Simulation summary

Calculations on Ge<sub>i</sub> diffusion in NbC in Fm-3m with optB86b-vdW on r2SCAN geometries (remark: not checked against measurements) yield an E<sub>m</sub> (3D) of 3.49 eV, a highest saddle-point energy along the Ge diffusion path relative to bulk Ge of 11.17 eV, a ΔE (true interstitial − most stable form, on a host atom's site) of 1.20 eV and an activation energy for migration as a true interstitial, with no stop on a host atom's site of 2.28 eV. With optB86b-vdW on r2SCAN geometries, we obtain for Ag migration by the interstitial mechanism in Ni2Si in Pnma (axes b < a < c) (remark: not checked against measurements; the whole cell distorts, so it may depend on the cell's size) a migration energy along [010] of 1.29 eV, a barrier to migration parallel to the (100) plane of 1.56 eV, an E<sub>m</sub> (3D) of 1.62 eV and a highest saddle-point energy along the Ag diffusion path relative to bulk Ag of 5.73 eV. Calculations on vacancy-mediated Sb diffusion in IrSi in Pnma (on Si's site, paired with a vacancy of Si, axes b < a < c) with RPBE on r2SCAN geometries (remark: not checked against measurements; an upper bound; activation energies built on it missed their lab check) yield a migration energy along [010] of 1.41 eV, an upper-bound activation energy for migration in three dimensions of 2.92 eV and a peak energy of the highest impurity–vacancy exchange step, measured from the most strongly bound impurity–vacancy pair of 1.24 eV. With DFT-PBEsol, we obtain for diffusion of the pair of substitutional Ta and a vacancy on Ti sites in bulk C54 TiSi2 (remark: not checked against measurements) a barrier to migration of 4.98 eV. With optB86b-vdW on r2SCAN geometries, we obtain for vacancy-mediated La diffusion in OsAl in Pm-3m (on Al's site, paired with a vacancy of Al) (remark: not checked against measurements; an upper bound; activation energies built on it missed their lab check) an E<sub>m</sub> (3D) of 4.45 eV and a peak energy of the highest impurity–vacancy exchange step, measured from the most strongly bound impurity–vacancy pair of 2.40 eV. Calculations on V<sub>Nb</sub>-mediated Ta<sub>Nb</sub> diffusion in Nb in Im-3m (path: the lowest for long-range travel) with DFT (r2SCAN) (remark: an unconfirmed saddle) yield an activation barrier for hopping of 0.56 eV. With DFT (r2SCAN), we obtain for diffusion of the Si self-interstitial along the coincidence interface of B20 CoSi(001) with N-terminated TiN(111) (matched at 6:15 surface cells, rotated by 0°, TiN strained by 1.5% and -2.4%) (remark: this method missed its lab check; an idealized interface; the defect's lowest form includes an antisite, and might come apart; the host has moments that may be an artifact; not relaxed in its magnetic state; r2SCAN probably overstates its magnetism; the interface was relaxed in a higher electronic state) a migration barrier along [100] of 1.54 eV. With DFT (r2SCAN), we obtain for vacancy-mediated Rh diffusion in Mo<sub>3</sub>Si in Pm-3n (on Mo's site, paired with a vacancy of Mo) (remark: not checked against measurements; an upper bound; activation energies built on it missed their lab check) a migration energy along [010] of 2.99 eV, an upper-bound activation energy for migration in three dimensions of 3.12 eV and a peak energy of the highest impurity–vacancy exchange step, measured from the most strongly bound impurity–vacancy pair of 2.01 eV. With PBEsol on r2SCAN geometries, we obtain for Zn migration by the interstitial mechanism in Zr in P63/mmc (remark: not checked against measurements; a lower path may be missing; activation energies built on it missed their lab check) an E<sub>m</sub> (3D) of 0.21 eV. Calculations on vacancy-mediated Re diffusion in NiAl in Pm-3m (on Al's site, paired with a vacancy of Al) with optB86b-vdW on r2SCAN geometries (remark: not checked against measurements; an upper bound; activation energies built on it missed their lab check) yield an E<sub>m</sub> (3D) of 2.03 eV and a peak energy of the highest impurity–vacancy exchange step, measured from the most strongly bound impurity–vacancy pair of 1.56 eV. Calculations on Co<sub>i</sub> diffusion in HfC in Fm-3m with RPBE on r2SCAN geometries (remark: not checked against measurements) yield an E<sub>m</sub> (3D) of 0.80 eV and a highest saddle-point energy along the Co diffusion path relative to bulk Co of 6.48 eV. With RPBE, we obtain for diffusion of the Si self-interstitial along the coincidence interface of Si-terminated NiSi2(111) with Ta-terminated WC-type TaN(0001) (matched at 7:12 surface cells, rotated by 10.9°, TaN strained by -1% and -1%) (remark: the same calculation in r2SCAN missed its lab check; an idealized interface; a path might leave an antisite behind) a migration barrier along [-101] of 1.57 eV and a migration barrier along [1-21] of 1.57 eV. Calculations on Mo migration by the interstitial mechanism in Ta2AlC in P63/mmc with optB86b-vdW on r2SCAN geometries (remark: not checked against measurements) yield a barrier to migration parallel to the (001) plane of 0.99 eV, an upper-bound activation energy for migration in three dimensions of 8.22 eV and a highest saddle-point energy along the Mo diffusion path relative to bulk Mo of 3.68 eV. With RPBE on r2SCAN geometries, we obtain for vacancy-mediated Y diffusion in RuSi in Pm-3m (on Si's site, paired with a vacancy of Si) (remark: not checked against measurements; activation energies built on it missed their lab check) an E<sub>m</sub> (3D) of 2.36 eV and a peak energy of the highest impurity–vacancy exchange step, measured from the most strongly bound impurity–vacancy pair of 2.36 eV. Calculations on vacancy-mediated Li diffusion in IrAl in Pm-3m (on Al's site, paired with a vacancy of Al) with optB86b-vdW on r2SCAN geometries (remark: not checked against measurements; an upper bound; activation energies built on it missed their lab check) yield an E<sub>m</sub> (3D) of 2.39 eV and a peak energy of the highest impurity–vacancy exchange step, measured from the most strongly bound impurity–vacancy pair of 2.09 eV. Calculations on diffusion of the pair of substitutional P and a vacancy on Si sites along the Σ5 (310)[001] symmetric tilt grain boundary in fluorite NiSi2 with DFT (r2SCAN) (remark: not checked against measurements; a lower path may exist) yield a migration barrier along [001] of 1.84 eV, a migration barrier along [1-30] of 2.16 eV, a lowest-direction migration energy relative to bulk of 0.37 eV and a migration barrier in the easiest direction minus the bulk's, plus the segregation energy of -0.38 eV. With DFT-PBEsol, we obtain for diffusion of the interstitial N along the coincidence interface of C54 TiSi2(001) with Si-terminated 3C-SiC(111) (matched at 3:7 surface cells, rotated by 10.7°, SiC strained by 1.6% and 1%, with a the shortest axis and c the longest) (remark: the same calculation in r2SCAN missed its lab check; an idealized interface) a migration barrier along [110] of 2.28 eV, a migration energy in the plane, orthogonal to [110] of 2.28 eV, a lowest-direction migration energy relative to bulk of 1.47 eV and a migration barrier in the easiest direction minus the bulk's, plus the segregation energy of -0.86 eV. With DFT (r2SCAN), we obtain for Ni migration by the vacancy mechanism in Os in P63/mmc (on Os's site, paired with a vacancy of Os) (remark: not checked against measurements) a barrier to migration parallel to the (001) plane of 2.82 eV, an upper-bound activation energy for migration in three dimensions of 2.92 eV, a peak energy of the highest impurity–vacancy exchange step, measured from the most strongly bound impurity–vacancy pair of 1.77 eV and an E<sub>b</sub>(solute–vacancy), with E<sub>b</sub> > 0 for attraction of 0.23 eV. With RPBE, we obtain for diffusion of the pair of substitutional Cl and a vacancy on Ni sites along the coincidence interface of NiAl(110) with O-terminated α-quartz SiO2(0001) (matched at 15:8 surface cells, rotated by 30°, SiO2 strained by 2.9% and 0.8%) (remark: the same calculation in r2SCAN missed its lab check; an idealized interface; a lower path may exist) a migration barrier along [001] of 2.41 eV, a lowest-direction migration energy relative to bulk of -0.17 eV and a migration barrier in the easiest direction minus the bulk's, plus the segregation energy of -5.47 eV. With optB86b-vdW on r2SCAN geometries, we obtain for vacancy-mediated Pd diffusion in MoSi<sub>2</sub> in I4/mmm (on Si's site, paired with a vacancy of Si) (remark: not checked against measurements; an upper bound; activation energies built on it missed their lab check) a barrier to migration parallel to the (001) plane of 0.82 eV, an upper-bound activation energy for migration in three dimensions of 2.36 eV and a peak energy of the highest impurity–vacancy exchange step, measured from the most strongly bound impurity–vacancy pair of 0.29 eV. With optB86b-vdW on r2SCAN geometries, we obtain for In<sub>i</sub> diffusion in Nb<sub>2</sub>N in P-31m (remark: not checked against measurements; a lower, disordered structure isn't counted) a barrier to migration parallel to the (001) plane of 0.50 eV, an E<sub>m</sub> (3D) of 1.96 eV, a highest saddle-point energy along the In diffusion path relative to bulk In of 8.99 eV, a ΔE (true interstitial − most stable form, on a host atom's site) of 0.00 eV and an activation energy for migration as a true interstitial, with no stop on a host atom's site of 0.50 eV. With DFT (r2SCAN), we obtain for vacancy-mediated Cd diffusion in Ti<sub>2</sub>N in P4<sub>2</sub>/mnm (on Ti's site, paired with a vacancy of Ti) (remark: not checked against measurements; activation energies built on it missed their lab check) a migration energy along [001] of 2.42 eV, an upper-bound activation energy for migration in three dimensions of 2.56 eV and a peak energy of the highest impurity–vacancy exchange step, measured from the most strongly bound impurity–vacancy pair of 0.78 eV. With DFT (r2SCAN), we obtain for diffusion of the interstitial B along the Σ7 (321)[-111] symmetric tilt grain boundary in CsCl-type RuAl (remark: not checked against measurements) a migration barrier along [-111] of 1.06 eV, a migration barrier along [1-45] of 2.63 eV, a lowest-direction migration energy relative to bulk of -0.32 eV and a migration barrier in the easiest direction minus the bulk's, plus the segregation energy of -1.79 eV. With DFT (r2SCAN), we obtain for K<sub>i</sub> diffusion in 3C-SiC (path: the lowest for long-range travel, charge +1) (remark: a change of spin could lower the barrier; not checked against measurements) an activation barrier for hopping of 1.57 eV, a migration volume ΔV<sub>m</sub> = ∂E<sub>m</sub>/∂P of 3.1 Å^3, a dE_m/dε for in-plane biaxial strain, (001) plane (ε > 0 in tension, min. over orientations) of -76 meV/%, a dE_m/dε for in-plane biaxial strain, (001) plane (ε > 0 in tension, max. over orientations) of -29 meV/%, a lowest (signed) strain coefficient of the migration energy among orientations, under uniaxial tension along [110] of -104 meV/% and a (∂E<sub>m</sub>/∂ε)_max over orientations, uniaxial stress along [110], tension positive of 73 meV/%.